Computed values

Calculations on the SrPb2Te3(11-20) surface in P-3m1 (9.2 Å thick layer) with r²SCAN+rVV10 yield an E_vac − E_VBM of 4.82 eV.
Calculations on the (100) surface of BaCuPS4 in I-4 (6.8 Å film) with r2SCAN meta-GGA yield an E_vac − E_VBM of 5.31 eV.
Calculations on the CsSnSbBr6(11-20) surface in P312 (11.2 Å thick layer) with HSE06 hybrid DFT yield an E_vac − E_VBM of 6.83 eV.
Calculations on the Al2PAs(110) surface in I-42d (9.8 Å thick layer) with r²SCAN+D3(BJ)-ATM yield an E_vac − E_VBM of 5.79 eV.
Calculations on a Br_S center in a sheet of Mo2SSe2Te (25% Br-doped) with mTASK (remark: doubtful) yield an E_vac − E_VBM of 3.56 eV.
Calculations on the (001) surface of ScAgTe2 in P-421m (9.1 Å film) with HISS+SOC yield an E_vac − E_VBM of 5.95 eV.
With r2SCAN meta-GGA, we obtain for the MgZnO2(001) surface in I41/amd (10.6 Å thick layer) an E_vac − E_VBM of 4.59 eV.
With HSE06@PBE, we obtain for the In2AlAs3(010) surface in Imm2 (6.3 Å thick layer) an E_vac − E_VBM of 5.35 eV.
With HSE03+SOC, we obtain for the Cs2PbZn2S4(010) surface in C2/m (6.1 Å thick layer) an E_vac − E_VBM of 3.43 eV.
With DFT-LDA, we obtain for the (11-20) surface of SrAgP in P63/mmc (8.7 Å film) an E_vac − E_VBM of 3.55 eV.
Calculations on a (010) slab of Ag2PdF4 (thickness: approx. 9 Å, indexing: ordered cell) with HSEsol yield an E_vac − E_VBM of 7.19 eV.
Calculations on the (110) surface of Rb3RhH6 in Fm-3m (12.2 Å film) with r²SCAN+rVV10 yield an E_vac − E_VBM of 3.65 eV.
Calculations on the YInV2O8(100) surface in I-4m2 (3.5 Å thick layer) with HISS yield an E_vac − E_VBM of 8.95 eV.
With r²SCAN+rVV10, we obtain for the (010) surface of SrTa2O6 in C2/m (3.9 Å film) an E_vac − E_VBM of 7.35 eV.
Calculations on the SnGe3(110) surface in Pmm2 (7.1 Å film with H-terminated surfaces) with DFT (PBEsol) yield an E_vac − E_VBM of 4.98 eV.
Calculations on the FrPbSb(010) surface in C2/m (9.2 Å thick layer) with HSE06 hybrid DFT yield an E_vac − E_VBM of 3.04 eV.
Calculations on a sheet of Nb2Mo3Se10 in Cm (1 layer) with r2SCAN meta-GGA yield an E_vac − E_VBM of 5.66 eV.
Calculations on the Pb2STe(001) surface in C2/m (21.5 Å thick layer) with HLE16 yield an E_vac − E_VBM of 4.98 eV.
Calculations on the KBaSb(110) surface in F-43m (14.4 Å thick layer) with DFT-LDA yield an E_vac − E_VBM of 3.23 eV.
With DFT (PBEsol), we obtain for the BaTeS3(001) surface in Pnma (22.0 Å thick layer) an E_vac − E_VBM of 4.80 eV.
Calculations on the (001) surface of NaO4I in C2/c (11.7 Å film) with PBEsol+D3(BJ) yield an E_vac − E_VBM of 8.18 eV.
With DFT (PBEsol), we obtain for the Sr3As2(0001) surface in P-3m1 (6.7 Å thick layer) an E_vac − E_VBM of 3.04 eV.
With DFT (PBEsol), we obtain for the Sc2MnNiO6(010) surface in P21/c (8.0 Å thick layer) (remark: not the ground state) an E_vac − E_VBM of 5.15 eV.
With DFT (PBEsol), we obtain for the Ba4SiGe(11-20) surface in R-3m (5.5 Å thick layer) an E_vac − E_VBM of 2.28 eV.
With DFT-LDA, we obtain for the Pb4CdS3Se2(11-20) surface in R3m (8.3 Å thick layer) an E_vac − E_VBM of 5.01 eV.
With TASK, we obtain for the (110) surface of MgCuP in F-43m (6.1 Å film) an E_vac − E_VBM of 3.60 eV.
Calculations on a sheet of InAsS3 with r2SCAN meta-GGA yield an E_vac − E_VBM of 6.04 eV.
With r2SCAN meta-GGA, we obtain for a Te_Se center (site 2 of 3) in a sheet of Mo2SSe3 (on 1 of 18 sublattice sites) (remark: doubtful) an E_vac − E_VBM of 5.87 eV.
Calculations on the MgNiO3(001) surface in Pnma (7.3 Å thick layer) with r2SCAN meta-GGA yield an E_vac − E_VBM of 6.25 eV.
Calculations on the CuHgSI(010) surface in Pna21 (8.3 Å thick layer) with r2SCAN meta-GGA yield an E_vac − E_VBM of 5.39 eV.
Calculations on the MgCdTe2(110) surface in Pmc21 (11.9 Å thick layer) with HSE12s yield an E_vac − E_VBM of 6.10 eV.
Calculations on a nanosheet of Hf4S7Se in Cm (1 layer thick) with HSE06+D3(BJ) yield an E_vac − E_VBM of 6.78 eV.